Calculated properties

Crystal; Theory; Remark; Result
Nb/Au(111) (single adatom, B step, triangular microfacet); PBEsol; the same calculation in r2SCAN+rVV10 missed its lab check on barriers; terrace hopping barrier, upper terrace 0.147 eV
isolated Mg adatom at a close-packed step edge of Ir(100); RPBE; the same calculation in r2SCAN+rVV10 missed its lab check on barriers; "terrace hopping barrier, upper terrace 0.593 eV; diffusion barrier for hopping along the lower step edge 0.399 eV; downhill hopping barrier across the step, from the upper edge 0.900 eV; ES barrier for descent by hopping, E_saddle(step) − E_saddle(terrace) 0.359 eV"
Hf/Pt(111) (single adatom, B step, triangular microfacet); RPBE; "the same calculation in r2SCAN+rVV10 missed its lab check on barriers; a lower route may have been missed; the adatom is metastable, as it's lower once it enters or rearranges the surface"; "terrace hopping barrier, upper terrace 0.168 eV; ES barrier for descent by hopping, E_saddle(step) − E_saddle(terrace) 0.942 eV"
isolated Au adatom at a close-packed step edge of Al(100); RPBE; the same calculation in r2SCAN+rVV10 missed its lab check on barriers; "terrace hopping barrier, upper terrace 0.652 eV; diffusion barrier for hopping along the lower step edge 0.455 eV; downhill hopping barrier across the step, from the upper edge 0.580 eV; ES barrier for descent by hopping, E_saddle(step) − E_saddle(terrace) -0.040 eV; activation energy for step descent via the exchange mechanism, starting at the upper edge 0.631 eV; ES barrier for descent by exchange, E_saddle(step) − E_saddle(terrace) 0.011 eV"
single Al adatom at a close-packed step of fcc Co(100); RPBE; the same calculation in r2SCAN+rVV10 missed its lab check on barriers; "terrace hopping barrier, upper terrace 0.472 eV; diffusion barrier for hopping along the lower step edge 0.320 eV; downhill hopping barrier across the step, from the upper edge 0.724 eV; ES barrier for descent by hopping, E_saddle(step) − E_saddle(terrace) 0.328 eV; activation energy for step descent via the exchange mechanism, starting at the upper edge 0.635 eV; ES barrier for descent by exchange, E_saddle(step) − E_saddle(terrace) 0.239 eV"
Pd/Ti(0001) (single adatom, B step, triangular microfacet); PBEsol; the same calculation in r2SCAN+rVV10 missed its lab check on barriers; "terrace hopping barrier, upper terrace 0.174 eV; diffusion barrier for hopping along the lower step edge 0.015 eV; downhill hopping barrier across the step, from the upper edge 1.217 eV; ES barrier for descent by hopping, E_saddle(step) − E_saddle(terrace) 1.118 eV; activation energy for step descent via the exchange mechanism, starting at the upper edge 0.303 eV; ES barrier for descent by exchange, E_saddle(step) − E_saddle(terrace) 0.204 eV"
a single Co adatom at a close-packed step of Ta(110); r2SCAN+rVV10; "this method missed its lab check on barriers; functionals disagree on its spin; the slab's magnetism may be an artefact"; "terrace hopping barrier, upper terrace 0.478 eV; diffusion barrier for hopping along the lower step edge 0.456 eV; downhill hopping barrier across the step, from the upper edge 1.223 eV; ES barrier for descent by hopping, E_saddle(step) − E_saddle(terrace) 0.823 eV; activation energy for step descent via the exchange mechanism, starting at the upper edge 0.683 eV; ES barrier for descent by exchange, E_saddle(step) − E_saddle(terrace) 0.283 eV"
isolated Ru adatom at a close-packed step edge of Ni(100); RPBE; "the same calculation in r2SCAN+rVV10 missed its lab check on barriers; the adatom is metastable, as it's lower once it enters or rearranges the surface"; "terrace hopping barrier, upper terrace 0.865 eV; diffusion barrier for hopping along the lower step edge 0.442 eV; downhill hopping barrier across the step, from the upper edge 1.262 eV; ES barrier for descent by hopping, E_saddle(step) − E_saddle(terrace) 0.457 eV; activation energy for step descent via the exchange mechanism, starting at the upper edge 0.674 eV; ES barrier for descent by exchange, E_saddle(step) − E_saddle(terrace) -0.131 eV"